Computed values

| formula | space group | case | theory | remark | result |
|---|---|---|---|---|---|
| ScW2Fe9 | R-3m | neutral Fe vacancy (12-fold site), 36-atom cell, from the pure elements | DFT-r2SCAN | doubtful | formation energy 2.29 eV |
| Ga2AlP3 | Cc | (010) surface, 5.8 Å film | HSEsol | - | calculated band gap 1.12 eV |
| Co7FeMn2 | P1, triclinic | - | MEAM (force field) | - | volume 11.3 Å³ per atom |
| CaSr3Ba2O6 | C2, monoclinic | - | MACE-MPA-0 (machine-learned potential) | - | bulk modulus 77 GPa |
| IrRu2Si3 | P4/mmm, tetragonal | - | DFT-PBEsol | - | bulk modulus 276 GPa |
| GaIn2As2Sb (10-10) | P-3m1, trigonal | 10.2 Å film | DFT-PBEsol | doubtful | density of states within about 0.2 eV of the Fermi level 0.352 states/eV per atom |
| copper(II) hexafluorozirconate (100) | C2/m, monoclinic | 8.6 Å film | DFT-PBEsol | - | surface energy 0.55 J/m² |
| Sn3Ga3Au4 | P3m1, trigonal | neutral Au vacancy (site 1 of 4), 40-atom cell | DFT-r2SCAN | - | density of states within about 0.4 eV of the Fermi level 0.345 states/eV per atom |